Task: estimate the r²SCAN result for an O atom (bonded to 2 In and 2 Ga; 3.35 Å from the defect) at interstitial H (charge +1; as a hydroxyl; nearest metals In at 2.7 Å, In at 2.7 Å, In at 2.7 Å, Ga at 3.0 Å and In at 3.3 Å) in amorphous indium gallium oxide with an atomic In:Ga ratio of 1:1 (remark: such values missed their lab check; a learned potential made the glass).
Answer: C_Q(¹⁷O) -1.15 MHz and asymmetry parameter η of the electric field gradient tensor 0.34

Q: What does HISS + transition-state theory with a kT/h prefactor give for a Ga DB backed by three N atoms near the interface of Si3N4 with the polar faces of GaN (0.6 Å into the GaN from interface 1, the Ga face, (0001), of GaN against Si3N4, total charge 0, reaction: Ga-H → bare Ga + H on a nearby anion) (remark: one path at one site in one model; a route with other bond changes is lower; not checked against measurements)?
A: The log10 of the ZPE-corrected forward rate constant in s⁻¹ at 125 °C is -23.6, the log10 of the ZPE-corrected forward rate constant in s⁻¹ at 400 °C is -8.5, the log10(k_rev/s⁻¹) with zero-point energy correction at 125 °C is -3.1 and the log10(k_rev/s⁻¹) with zero-point energy correction at 400 °C is 3.7.

Q: What does ωB97M-V/SMD//B3LYP-D4 with no outer waters and a literature proton hydration energy give for the aqueous half-reaction [SnCl2(OH)2(H2O)2] + 2 e⁻ ⇌ [SnCl2(OH)2]²⁻ + 2 H2O (remark: this method missed its lab check; the method's mean absolute error on like measurements is 0.49 V)?
A: The standard potential E° vs. SHE is -0.04 V.

Q: What does harmonic transition-state theory on RPBE//rev-vdW-DF2 give for the surface reaction HCN(ads) → CN(ads) + H(ads) on C49-TiSi2(021) with Si termination (lattice parameters a < c < b)?
A: The log10 k_f(200 °C) in s⁻¹ is 3.5, the log10 k_f(300 °C) in s⁻¹ is 5.2, the log10 k_f(400 °C) in s⁻¹ is 6.4, the log10 of the reverse rate coefficient in s⁻¹ per surface site at 300 °C, for unit coverages of the reacting species is 7.5 and the log10 of the reactive sticking coefficient at 300 °C is -2.6.